Formula; Symmetry; Case; Theory; Result
CInZr2; Cmcm; (061) facet; r²SCAN; E_vac − EF 4.14 eV
BiCuOS; P4/nmm; -; r2SCAN+D4; volume 15.8 Å³/atom
O12Rb2Ta2TeW; C2/m; -; r²SCAN; E_f -2.42 eV/atom
B8Ni7Pt2; C2/m; -; r²SCAN; compression modulus 263 GPa
CaN10Nb4Ti2; Cm; compare: mixture; GGA-PBEsol; DFT energy gap at the PBEsol level 0.63 eV
Ga3AlO6; Cm; -; HSE; magnetic moment per atom 0.00 μ_B/atom
CsF5O16W6; P1; -; HSE06+D3; volume 14.9 Å³/atom
B2SSe; P3m1; -; optB86b-vdW; E_f -0.28 eV/atom